Calculated properties

| Formula | Symmetry | Theory | Result |
|---|---|---|---|
| monoclinic Mn<sub>5</sub>Fe | C2/m | DFT (r2SCAN) | average Bader volume per Mn atom 13.3 Å^3; average Bader volume per Fe atom 13.8 Å^3 |
| NbVW4 | P4/mmm | DFT (r2SCAN) | average Bader volume per Nb atom 13.9 Å^3; average Bader volume per V atom 10.4 Å^3; average Bader volume per W atom 17.5 Å^3 |
| orthorhombic Pt<sub>2</sub>Cu<sub>3</sub>Zn | Cmmm | DFT (r2SCAN) | average Bader volume per Pt atom 17.7 Å^3; average Bader volume per Cu atom 10.9 Å^3; average Bader volume per Zn atom 10.7 Å^3 |
| Pb6PoSe5 | C2/m | r2SCAN+rVV10 | average Bader volume per Pb atom 26.3 Å^3; average Bader volume per Po atom 40.6 Å^3; average Bader volume per Se atom 32.7 Å^3 |
| monoclinic Ba<sub>2</sub>V<sub>5</sub>O<sub>8</sub>(PO<sub>4</sub>)<sub>4</sub> | Cm | r2SCAN+U | average Bader volume per Ba atom 24.4 Å^3; average Bader volume per V atom 7.3 Å^3; average Bader volume per P atom 2.8 Å^3; average Bader volume per O atom 16.1 Å^3 |
| cubic LiCaCoH<sub>6</sub> | F-43m | DFT (r2SCAN) | average Bader volume per Li atom 3.9 Å^3; average Bader volume per Ca atom 12.3 Å^3; average Bader volume per Co atom 11.3 Å^3; average Bader volume per H atom 8.2 Å^3 |
| monoclinic Y<sub>4</sub>Mg<sub>3</sub>Rh<sub>2</sub> | P2/m | DFT (r2SCAN) | average Bader volume per Y atom 20.2 Å^3; average Bader volume per Mg atom 24.5 Å^3; average Bader volume per Rh atom 34.8 Å^3 |
| monoclinic Sc<sub>6</sub>SbP<sub>2</sub>Se<sub>3</sub> | C2/m | DFT (r2SCAN) | average Bader volume per Sc atom 11.3 Å^3; average Bader volume per Sb atom 34.3 Å^3; average Bader volume per P atom 28.4 Å^3; average Bader volume per Se atom 30.1 Å^3 |
| tetragonal NH<sub>4</sub>(HF)<sub>4</sub>F | I4<sub>1</sub>/a | r2SCAN+rVV10 | average Bader volume per N atom 14.4 Å^3; average Bader volume per H atom 1.8 Å^3; average Bader volume per F atom 17.3 Å^3 |
| hexagonal Ni<sub>2</sub>AsTe<sub>2</sub> | P6<sub>3</sub>/mmc | r2SCAN+rVV10 | average Bader volume per Ni atom 11.7 Å^3; average Bader volume per As atom 17.6 Å^3; average Bader volume per Te atom 29.3 Å^3 |
| Ag3UCl8 | C222 | r2SCAN+U | average Bader volume per Ag atom 22.2 Å^3; average Bader volume per U atom 17.5 Å^3; average Bader volume per Cl atom 31.7 Å^3 |
| Y3HfBi5 | P63/mcm | r2SCAN+rVV10 | average Bader volume per Y atom 17.5 Å^3; average Bader volume per Hf atom 17.1 Å^3; average Bader volume per Bi atom 35.8 Å^3 |